Simulation summary

PdPt5Ga2 [Pbam]; r2SCAN; magnitude of e²qQ/h at the Ga site 0.892 MHz; highest ν_NQR(Ga) 0.508 MHz
KRuInH6 [P312]; r2SCAN; electric field gradient Vzz at K -2.43 ×10²¹ V/m²; asymmetry parameter η of the K EFG tensor 0.00; magnitude of e²qQ/h at the K site 3.54 MHz; highest ν_NQR(K) 1.77 MHz; electric field gradient Vzz at Ru 0.39 ×10²¹ V/m²; asymmetry parameter η of the Ru EFG tensor 0.00
Sc4Pd3Au2 [C2/m]; r2SCAN; ρλ figure of merit along the worst transport axis 17.9 ×10⁻¹⁶ Ω m²
FrReF6 [R-3m]; r2SCAN; spontaneous magnetization 0.15 T
Y6TeS12 [R-3]; r2SCAN; shear modulus of elasticity 24.1 GPa; E 64.7 GPa; transverse contraction ratio 0.34; density ρ 3.82 g cm⁻³; K 68.3 GPa; universal anisotropy factor AU 0.13
Ba2Sb4SiS10 [P42/mbc]; r2SCAN+rVV10; energy offset between the first and second valence bands 0.20 eV
N2S3O2 [C2/c]; r2SCAN+rVV10; avg. Bader vol. (N) 15.4 Å^3; avg. Bader vol. (S) 16.9 Å^3; avg. Bader vol. (O) 17.2 Å^3
C12H18 [P-1]; r2SCAN+rVV10; electron effective mass me* at 20° to [1−10] 1.5 m0; effective electron mass at 28° to the a* axis 2.4 m0; electron effective mass me* at 16° to [10−1] 3.3 m0